Within r²SCAN+rVV10//rev-vdW-DF2, O2 adsorbed on Ru(10-11) (remark: the same calculation in rev-vdW-DF2 missed its lab check; some starts fell apart, so it may be short-lived) is found to have an adsorption energy E_ads (negative = bound) of -2.37 eV and a formation energy (reference species: H2O(g), H2(g)) of 2.60 eV.
Within r²SCAN+rVV10, BuNH2 adsorbed on TiN(111), with a full layer of O in the places of the next N (coverage 1.08 × 10¹⁴ cm⁻², molecular state) (remark: not checked against measurements; an idealized termination; a bond of the surface opens) is found to have an adsorption energy (negative if bound) of -1.13 eV.
iPrOH adsorbed on Co(0001), with a full layer of H in fcc hollows (coverage 1.19 × 10¹⁴ cm⁻², molecular state) was studied in r²SCAN+rVV10 (remark: not checked against measurements), where its adsorption energy (negative if bound) equals -0.38 eV.
Within rev-vdW-DF2//r²SCAN+rVV10, ZnCl2 adsorbate on a hydroxylated In2O3(111) surface (bixbyite structure) with a bridging OH coverage of 3.4 per nm² (coverage 0.56 × 10¹⁴ cm⁻², molecular state) (remark: not checked against measurements; a bond of the surface opens) is found to have an adsorption energy (negative if bound) of -1.93 eV.
adsorbed HfCl4 on the silicon-terminated (210) surface of HfSi (indexed with b < c < a) was studied in rev-vdW-DF2 (remark: this method missed its lab check), where its adsorption energy E_ads (negative = bound) equals -2.69 eV and its reaction energy of formation from solid hafnium, gaseous HCl and gaseous H2 equals -8.25 eV.
Within r²SCAN+rVV10//rev-vdW-DF2, MoF4* on tetragonal MoSi2(110) (Mo/Si termination) (remark: the same calculation in rev-vdW-DF2 missed its lab check) is found to have an adsorption energy E_ads (negative = bound) of -4.04 eV and a reaction energy of formation from solid molybdenum, gaseous HF and gaseous H2 of -4.04 eV.
α-cristobalite SiO2(101) (4.9 single silanols per nm²) with adsorbed InCl3 (coverage 0.61 × 10¹⁴ cm⁻², molecular state) was studied in rev-vdW-DF2//r²SCAN+rVV10 (remark: the same calculation in r2SCAN+rVV10 missed its lab check; counts from the monomer, though the vapour can be largely dimers), where its adsorption energy (negative if bound) equals -1.12 eV.
Within RPA@PBEsol//r²SCAN+rVV10, NH3 adsorbed on 4H-SiC(000-1) with monolayer H termination of the top C atoms (coverage 1.02 × 10¹⁴ cm⁻², molecular state) (remark: not checked against measurements) is found to have an adsorption energy (negative if bound) of -0.08 eV.
Within r²SCAN+rVV10, SiMe2(NMe2)2 adsorbed on bare α-Al2O3(0001) (coverage 0.73 × 10¹⁴ cm⁻², molecular state) (remark: not checked against measurements; at best metastable, as a reacted form is lower in r2SCAN+rVV10) is found to have an adsorption energy (negative if bound) of -2.51 eV.
SiI3N(CH3)2 adsorbed on Si-terminated C54-TiSi2(111) was studied in r²SCAN+rVV10//rev-vdW-DF2 (remark: the same calculation in rev-vdW-DF2 missed its lab check), where its adsorption energy E_ads (negative = bound) equals -0.89 eV and its ΔE_form against gas-phase CH4, NH3, SiH4, HI and H2 equals -1.42 eV.
Al(acac)(CH3)2 adsorbed on Al-terminated RuAl(100) (acac: acetylacetonate) was studied in r²SCAN+rVV10//rev-vdW-DF2 (remark: the same calculation in rev-vdW-DF2 missed its lab check), where its adsorption energy E_ads (negative = bound) equals -2.65 eV and its formation energy w.r.t. Al(s) + CH4(g) + H2O(g) + H2(g) equals 2.72 eV.
Within r²SCAN+rVV10, AlMe3 adsorbed on aminated monoclinic HfO2(001), with 3.8 bridging NH2 and 3.8 bridging OH per nm² (coverage 0.95 × 10¹⁴ cm⁻², molecular state) (remark: not checked against measurements; counts from the monomer, though the vapour can be largely dimers; the surface is metastable, as it has a lower form) is found to have an adsorption energy (negative if bound) of -1.62 eV.